First-principles data

GaAlP2 [R3m], neutral Al vacancy, 28-atom cell by DFT (PBEsol) -> average outward displacement of the defect's nearest neighbors -0.167 Å, displacement d_max of the most displaced host atom 0.191 Å
cubic Laves phase CaAl2, neutral Al vacancy, 24 atoms/cell by DFT (PBEsol) -> average outward displacement of the defect's nearest neighbors 0.023 Å, displacement d_max of the most displaced host atom 0.052 Å
SnGe3Si2N8 [Pm], neutral N vacancy (site 4 of 8), 28-atom cell by r2SCAN meta-GGA -> average outward displacement of the defect's nearest neighbors -0.090 Å, displacement d_max of the most displaced host atom 0.384 Å
TiNbSi4 [Amm2], neutral Nb vacancy, 30-atom cell by DFT (PBE) -> average outward displacement of the defect's nearest neighbors -0.118 Å, displacement d_max of the most displaced host atom 0.199 Å